Simulation summary

| compound | symmetry | theory | density [g/cm³] | energy above competing phases [meV/atom] | cohesive energy [eV/atom] |
|---|---|---|---|---|---|
| TiRa2O4 | Cmcm | r2SCAN+rVV10 | 8.22 | 29 | 6.03 |